Formula  Space group  System  Functional  Bulk modulus B0 [GPa]
YPt2NiGa4  R-3m  -  SevenNet-l3i5 (machine-learned potential)  120
Bi3Sb2Se  Immm  -  PET-OMAD-S (machine-learned potential)  57
Mg4SSe3  Pmm2  -  PBEsol  50
Ti3NbRu2  P4/mmm  -  r2SCAN  187
Ti2SnN  P63/mmc  -  PET-MAD-S 1.6 (machine-learned potential)  129
V6PtAl  Pm-3  -  PBEsol  209
Zr3Ti3C2N4  Pmm2  -  PET-OMAD-S (machine-learned potential)  241
BaMg2As2O8  R-3  -  SevenNet-0 (machine-learned potential)  56
Ta6AgAu  Pm-3  -  PET-MAD-S 1.6 (machine-learned potential)  171
Ti5TaCo6  Cmmm  -  PET-OMat-S (machine-learned potential)  161
AlTaN2O  P4mm  at 10 GPa  r2SCAN  133
SrCu2PbSb2  P-3m1  -  LDA  64